Computed values

asymmetric Σ9 (5 5 11)/(1 1 13) grain boundary in FCC Ir with tilt axis [1-10] | r²SCAN | shortest Ir–Ir interatomic distance 2.57 Å